Calculated properties

Formula, Symmetry, Case, Theory, Result
barium hexafluoridorhodate(IV), #166, "Cl_F center, substituted fraction x = 1/18", DFT (PBEsol), "near-Fermi-level density of states (DOS, window half-width ≈ 0.4 eV) 0.637 states/eV per atom; spin polarisation of the electronic states near the Fermi level -51.58 %; net spin magnetic moment per cell 3 Bohr magnetons; max. atomic spin moment m_s 0.580 Bohr magnetons"
Ti₂NbB₄, #71, "Vac_Nb⁰ center, supercell size: 35 atoms", N12, "near-Fermi-level density of states (DOS, window half-width ≈ 0.4 eV) 0.440 states/eV per atom"